LaMn9Si2 (I41/amd) by PBE → maximum spin magnetic moment on a single atom 2.340 μB